DFT results

hydroxylated α-Al2O3(0001), with 15.3 bridging OH per nm², surface Al atom (bonded to 5 O; 1.3 Å below the adsorbate-free surface's top heavy atom) beside intact adsorbed SnBr4, coverage 0.73 per nm²; HSE06 ΔSCF on r2SCAN+rVV10 geometries (remark: its lab check passed, but had no case like this; a bond of the surface opens); ΔEB(Al 2p3/2) relative to the substrate line: 0.51 eV
bare AlN (101̄0) substrate, surface Al atom (bonded to 3 N; 0.9 Å below the adsorbate-free surface's top heavy atom) beside reacted NF3 (split into N (on N) and 3 × F (on Al)), coverage = 1.08/nm2; r2SCAN ΔSCF on r2SCAN+rVV10 geometries (remark: its lab check passed, but had no case like this; other products may be lower); ΔEB(Al 2p3/2) relative to the substrate line: 0.70 eV; initial-state contribution to the substrate-referenced aluminum 2p3/2 binding-energy shift: 0.55 eV; Al 2p3/2 XPS shift due to final-state effects, measured from the substrate's own peak: 0.15 eV
bare NiAl (110) substrate, surface Al atom (bonded to 6 Ni and 3 Al, and to F of the adsorbate; 0.2 Å above the adsorbate-free surface's top heavy atom; one of 4 alike) beside intact adsorbed MoF6, coverage = 1.08/nm2; RPBE ΔSCF on r2SCAN+rVV10 geometries (remark: its lab check passed, but had no case like this; partly dissociated, with a bond stretched by over 18%); ΔEB(Al 2p3/2) relative to the substrate line: 0.42 eV
bare RuAl (110) substrate, surface Al atom (bonded to 6 Ru and 3 Al, and to 2 C of the adsorbate; 0.1 Å below the adsorbate-free surface's top heavy atom) beside intact adsorbed (benzene)(1,3-cyclohexadiene)ruthenium, coverage = 1.00/nm2; r2SCAN ΔSCF on r2SCAN+rVV10 geometries (remark: its lab check passed, but had no case like this; partly dissociated, with a bond stretched by over 18%; at best metastable, as a reacted form is lower); ΔEB(Al 2p3/2) relative to the substrate line: 0.52 eV; initial-state contribution to the substrate-referenced aluminum 2p3/2 binding-energy shift: 0.63 eV; Al 2p3/2 XPS shift due to final-state effects, measured from the substrate's own peak: -0.11 eV
α-cristobalite SiO2(101) with 4.9 single silanols per nm², Al atom (bonded to 3 C, and to O of the surface) of intact adsorbed Al(iBu)3, coverage 0.61 per nm²; r2SCAN ΔSCF on r2SCAN+rVV10 geometries (remark: not checked against measurements); core-level Al 2p3/2 binding-energy shift (relative to Al bonded to 3 C in gaseous Al(iBu)3): -1.03 eV; initial-state part of the Al 2p3/2 shift (relative to Al bonded to 3 C in gaseous Al(iBu)3): -0.37 eV; final-state (screening) part of the Al 2p3/2 shift (relative to Al bonded to 3 C in gaseous Al(iBu)3): -0.66 eV
adsorbate-free Ru(0001), Al atom (in CH3AlCl; bonded to C and Cl, and to 3 Ru of the surface) of reacted AlMeCl2 (split into CH3AlCl (on Ru) and Cl (on Ru)), coverage = 0.99/nm2; r2SCAN ΔSCF on r2SCAN+rVV10 geometries (remark: not checked against measurements; other products may be lower); core-level Al 2p3/2 binding-energy shift (relative to Al bonded to C and 2 Cl in gaseous AlMeCl2, after adding the adsorbate-free surface's work function): -4.07 eV; initial-state part of the Al 2p3/2 shift (relative to Al bonded to C and 2 Cl in gaseous AlMeCl2, after adding the adsorbate-free surface's work function): -0.74 eV; final-state (screening) part of the Al 2p3/2 shift (relative to Al bonded to C and 2 Cl in gaseous AlMeCl2, after adding the adsorbate-free surface's work function): -3.33 eV